First-principles data

Formula  Space group  Case  Functional  Remark  Result
scission of surface-bound SiH2CH3 into surface-bound CH3 and SiH2 on the Co/Si termination of CoSi2(110)  -  -  rev-vdW-DF2  not checked against measurements  reaction energy E_rxn, non-interacting separate adsorbates 0.32 eV
SrTiO3–SrSnO3 perovskite superlattice with (111) orientation  -  period of 2 + 2 cation planes, relaxed to zero stress  r²SCAN+rVV10  not checked against measurements  formation energy relative to 0.5 perovskite SrTiO3 + 0.5 perovskite SrSnO3 48.4 meV per formula unit
gas-phase reaction CuCl(PMe3) → CuCl + PMe3  -  -  a collision-limit estimate on PBE0-D3(BJ)  not checked against measurements  upper limit of log10 k∞ (k∞ in s⁻¹) at 200 °C -6.9; upper limit of log10 k∞ (k∞ in s⁻¹) at 300 °C -2.6; upper limit of log10 k∞ (k∞ in s⁻¹) at 400 °C 0.4
amorphous InGaZnO4  -  Zn atom (bonded to 4 O; 2.70 Å from the defect) at interstitial H (charge -1; as H on metal; nearest metals Zn at 1.6 Å, Ga at 1.9 Å, Zn at 2.7 Å, Zn at 3.0 Å and Zn at 3.6 Å)  HSE06 on r²SCAN geometries  such values missed their lab check; a learned potential made the glass; usually not the lowest form at this charge  ⁶⁷Zn NQCC (C_Q) -31.5 MHz
α-cristobalite SiO2(101) with 4.9 single silanols per nm²  -  N atom (in C12H33N4Ti; bonded to 2 C and Ti; N-C 1.45 to 1.46 Å, N-Ti 1.90 Å; one of 2 alike) of reacted Ti(NEtMe)4 (turned into C12H33N4Ti (with H from the slab, on O)), coverage 0.61 per nm²  HSE06 ΔSCF on r²SCAN+rVV10 geometries  not checked against measurements; other products may be lower  core-level N 1s binding-energy shift (relative to N bonded to 2 C and Ti in gaseous Ti(NEtMe)4) 0.33 eV
ScRh3  Pm-3m  -  r²SCAN + Boltzmann transport  this method missed its lab check  intrinsic (phonon-limited) resistivity ρ at 295 K 14.1 uOhm cm; intrinsic (phonon-limited) resistivity ρ at 373 K 17.8 uOhm cm; intrinsic (phonon-limited) resistivity ρ at 673 K 31.5 uOhm cm
zinc blende Si0.5Ge0.5  -  Si-site Ta (Ta_Si), ordered alloy, total magnetic moment 1 μB for q = 0 and 2 μB for q = -1  HSE06  such barriers missed their lab check, and real ones can be far lower  classical electron-capture energy barrier from the crossing of the configuration-coordinate curves, initial charge 0 1.51 eV; Marcus activation energy for electron capture by the defect in charge state 0 1.47 eV
(Ca, Ta)-codoped w-GaN with Ca on 33.3% and Ta on 16.7% of cation sites  -  zero external stress, single Ga24Ca16Ta8N48 SQS cell, concerted ferroelectric switching via layered hexagonal geometry  LDA  the same calculation in r2SCAN+rVV10 missed its lab check; real films switch at far lower fields  intrinsic Ec from the steepest slope of the path (forward) 12.0 MV/cm; intrinsic coercive field for backward switching, from the steepest slope of the energy path 13.3 MV/cm
amorphous In-Ga-Zn-O (In:Ga:Zn = 1:1:2)  -  O atom (bonded to 2 In and 1 Zn; 2.71 Å from the defect) at interstitial H (charge -1; as H on metal; nearest metals Zn at 1.7 Å, In at 1.9 Å, Zn at 2.7 Å, Ga at 2.9 Å and Zn at 3.4 Å)  r2SCAN  such values missed their lab check; a learned potential made the glass; usually not the lowest form at this charge; includes a lasting rearrangement of the glass  ¹⁷O quadrupolar coupling constant C_Q 5.03 MHz; EFG asymmetry parameter η 0.19
splitting of SiN(g) into atomic silicon and atomic nitrogen  -  parent molecule: silicon mononitride  r²SCAN-D4//ωB97X-D3(BJ)  not checked against measurements  BDE at 0 K 4.53 eV
gas-phase dissociative ionization e⁻ + TiF4(NCMe) → TiF3(NCMe) + F⁺ + 2 e⁻  -  NCMe: acetonitrile  PBE0-D3(BJ)//ωB97X-D3(BJ)  not checked against measurements  thermochemical threshold at 0 K 22.66 eV
NH3 + clean bixbyite Y2O3(111) system  -  adsorbed as the whole molecule, 0.52 per square nanometre  RPBE-D3//r²SCAN+rVV10  -  adsorption energy, negative when adsorption is favourable -0.84 eV